At the LDA (VWN) level, sulfur replacing iodine (S_{I}) in ordered MgBr₁.₅I₀.₅ [P3m1] (25% S) (remark: doubtful: the moment doesn't fit the electron count, so bands are partly filled on this k-mesh) shows a calculated widest gap near the Fermi level of 2.897 eV and a calculated gap between filled and empty levels of 0.000 eV.